Calculated properties

compound, case, theory, remark, result
"(100)-oriented Si0.5Ge0.5 with a bare surface (tilted dimers, p(2×2) superstructure)", "Si atom (bonded to 3 Cl and Si, and to Ge of the surface) of intact adsorbed Si2Cl6, at a coverage of 0.82/nm²", PBEsol ΔSCF on r2SCAN+rVV10 geometries, "its lab check passed, but had no case like this; one random arrangement of the alloy; at best metastable, as a reacted form is lower", "Si 2p3/2 BE (vs. E_vac of the adsorbate-free surface, one-point calibration to experiment) 106.54 eV; Si 2p3/2 relative binding energy (substrate line set to zero) 2.25 eV"
Ga-N bond breaking by H2O in the water-solvated GaCl2(H2O)-NHGa(OH)2(H2O) cluster model of GaN, "hydrolysis in pure water, 3 additional explicit water molecules", r2SCAN-D4/SMD//B3LYP-D4, "this method missed its lab check; includes the metal's uptake of water; the metal may hold too few waters; forms with a further bridge, which can be much lower, were left out", "Gibbs free energy of the reactant complex relative to the separated reactants at 25 °C -6.8 kJ/mol; ΔG(separated reactants → TS) at 25 °C for Ga–N rupture 42.1 kJ/mol; product-complex free energy at 25 °C, referenced to the free reactants -33.0 kJ/mol"
Ru(10-10) bearing 1.1 terrace F per nm², "etch step *RuO + *F → RuOF(g) (the Ru is an adatom, and takes F from the terrace), cell area 0.92 nm²", rev-vdW-DF2//r2SCAN+rVV10, not checked against measurements; its electronic state is in doubt; r2SCAN+rVV10's magnetism here may be an artefact; the open-shell product is less sure; the product is barely a minimum, energy of the desorbed gaseous product relative to its adsorbed state 5.55 eV
amorphous Ga-Zn oxide (Ga:Zn = 1:1), "Zn atom (bonded to 4 O; 3.64 Å from the defect) at an O vacancy holding two H (charge +2; as one H on metal and a hydroxyl; the missing O was bonded to 2 Ga and 1 Zn; nearest metals Ga at 1.7 Å, Ga at 1.9 Å, Zn at 2.3 Å, Zn at 2.7 Å and Ga at 3.4 Å)", HSE06 on r2SCAN geometries, "such values missed their lab check; a learned potential made the glass; the sign means little, as η is near 1", ⁶⁷Zn quadrupole coupling constant (C_Q) 24.4 MHz
wurtzite BeO, "B_{Be} center, total magnetization (μB): 1 for q = 0, 0 for q = -1", HSE06, one charge is never the lowest (negative U); such values missed their lab check, "Franck–Condon relaxation energy in charge state 0 after a vertical transition from charge state -1 2.52 eV; Huang–Rhys factor in charge state 0, starting from the geometry of charge state -1 28; effective mode energy in charge state 0, one-dimensional 0/-1 configuration coordinate 85 meV; Franck–Condon relaxation energy in charge state -1 after a vertical transition from charge state 0 2.48 eV; Huang–Rhys factor in charge state -1, starting from the geometry of charge state 0 24; effective mode energy in charge state -1, one-dimensional 0/-1 configuration coordinate 99 meV"
product complex of the gas-phase ligand exchange Ir(acac)3 + AlH3 → IrH(acac)2 + AlH2(acac), singlet; acac: acetylacetonate, r2SCAN-D4//ωB97X-D3(BJ), not checked against measurements, ΔH_298 with respect to the isolated reactants -279.2 kJ/mol
cubic BN (F-43m) with Cd on 3.12% of the B sites (2.7×10²¹ cm⁻³), "periodic array of neutral dopants, at the undoped r2SCAN lattice, no spin-orbit coupling", LAK on r2SCAN geometries, not checked against measurements; one dopant per cell can't show mixed charge states, host-band free-carrier count per dopant 0.00
reactant complex of the gas-phase oxidative addition Rh(C2H4)(acac) + CH3OH → RhH(C2H4)(CH3O)(acac), singlet; acac: acetylacetonate, PBE0-D3(BJ)//ωB97X-D3(BJ), not checked against measurements, ΔH_298 with respect to the isolated reactants -96.3 kJ/mol